Compound & System & Theory & Shortest bond from adsorbate O to surface Ir [Å] \\
\hline
O2 adsorbed on Ir(111), with a quarter layer of O in fcc hollows (2×2) & coverage 0.98 per nm², intact & vdW-DF2 & 2.03 \\